Simulation summary

zirconium dioxide [P4_2/nmc], Ar_i defect, using elemental reference phases for the atomic chemical potentials
functional: DFT-HSE06
remark: a lower state may be missing; not checked against measurements
E_form at the VBM (q = +4): -0.24 eV

zinc-blende InSb [F-43m], I on Sb's site, in the growth that favours it most, with chemical potentials relative to the elements of -1.06 eV for I and -0.41 eV for Sb
functional: r2SCAN+rVV10 with HSE06 band edges + a hydrogenic model with r2SCAN's band mass
remark: an unsure finite-size correction; not checked against measurements
E_form at the VBM (q = +1): 0.72 eV
E_form at the VBM (q = 0): 1.08 eV

zincblende gallium(III) phosphide, Se_P defect, dopant-favourable growth limit, (Δμ_Se, Δμ_P) = (-1.38, -1.05) eV with respect to the elements
functional: r2SCAN with HSE06 band edges + a hydrogenic model with r2SCAN's band mass
remark: not checked against measurements
E_form at the VBM (q = 0): 1.60 eV

inverse spinel zinc orthostannate [P4_122], Se_O defect, Wyckoff site 8d, coordinated by 3 Zn and 1 Sn, average bond length 2.04 Å, under the growth conditions most favorable for the defect, Δμ_Se = 0 eV, Δμ_O = -1.58 eV
functional: r2SCAN with HSE06 band edges
remark: an unsure finite-size correction; not checked against measurements
E_form at the VBM (q = +4): -1.83 eV
E_form at the VBM (q = +3): -1.02 eV

disilicon dinitride oxide [Cmc2_1], P_Si defect, dopant-favourable growth limit, (Δμ_P, Δμ_Si) = (0, -1.69) eV with respect to the elements
functional: r2SCAN with HSE06 band edges
remark: not checked against measurements
E_form at the VBM (q = -2): 13.85 eV

sphalerite zinc telluride, Mn_i defect, optimal growth conditions for doping, Mn at -0.28 eV on a chemical-potential scale where the pure element is 0
functional: r2SCAN+rVV10 with HSE06 band edges
remark: a lower state may be missing; not checked against measurements
E_form at the VBM (q = +2): -0.12 eV
E_form at the VBM (q = -1): 4.73 eV
E_form at the VBM (q = -2): 7.40 eV

MgZnSe2 [P-4m2], Si on Se's site, an ordered alloy, in the growth that favours it most, with chemical potentials relative to the elements of 0 eV for Si and -1.66 eV for Se
functional: r2SCAN+rVV10 with HSE06 band edges
remark: an unsure finite-size correction; not checked against measurements
E_form at the VBM (q = +3): 0.98 eV

cubic yttria [Ia-3], Ca_Y defect, site 8a, first shell 6 × O at 2.28 Å on average, in the dopant's best-case growth limit, with Ca at -5.31 eV and Y at -8.04 eV versus their elemental reference phases
functional: r2SCAN with HSE06 band edges
remark: not checked against measurements
E_form at the VBM (q = +1): 1.21 eV

MgZn7Se8 [F-43m], P_i defect, ordered alloy, under the most favorable growth conditions for the defect, Δμ_P = 0 eV relative to the elemental phase
functional: r2SCAN with HSE06 band edges
remark: a lower state may be missing; not checked against measurements
E_form at the VBM (q = +2): 1.82 eV
E_form at the VBM (q = +1): 1.99 eV
E_form at the VBM (q = 0): 3.24 eV
E_form at the VBM (q = -1): 4.92 eV
defect formation energy with E_F halfway between the VBM and CBM: 3.24 eV

sphalerite zinc(II) selenide, B_Se defect, using elemental reference phases for the atomic chemical potentials
functional: DFT-HSE06
remark: not checked against measurements
E_form at the VBM (q = +3): 3.84 eV

GaAl7N8 [Cm], Ba_Al defect, ordered alloy, 2a site coordinated by 4 N at an average distance of 1.90 Å, under the growth conditions most favorable for this defect, Δμ_Ba = -1.44 eV and Δμ_Al = -2.23 eV relative to the elemental phases
functional: r2SCAN with HSE06 band edges
remark: not converged with the cell's size; not checked against measurements
E_form at the VBM (q = -1): 8.54 eV
defect formation energy with E_F halfway between the VBM and CBM: 5.93 eV

rock-salt PbSe [Fm-3m], Ca on Pb's site, in the growth that favours it most, with chemical potentials relative to the elements of -3.32 eV for Ca and 0 eV for Pb
functional: r2SCAN+rVV10 with HSE06 band edges
remark: not checked against measurements
E_form at the VBM (q = 0): 0.12 eV
defect formation energy with E_F halfway between the VBM and CBM: 0.12 eV